DFT results

N substituting for O near the a-Al2O3/a-In3GaZn2O8 interface, 2.4 Å from interface 1 on the amorphous In3GaZn2O8 side
functional: TASK
remark: one site in one model; a metastable level in HSE06; the glass itself may hold the carrier; includes a wider rearrangement of the stack; its depth differs with its charge; the same calculation in HSE06 missed its lab check
transition level above valence band of amorphous In3GaZn2O8 (+5/+4): 1.07 eV

C substituting for O near the a-HfO2/a-In3GaZn2O8 interface, 0.5 Å from interface 1 on the amorphous In3GaZn2O8 side
functional: HISS
remark: one site in one model; one charge is only metastable; the glass itself may hold the carrier; the same calculation in HSE06 missed its lab check
transition level above valence band of amorphous In3GaZn2O8 (-1/-2): 3.55 eV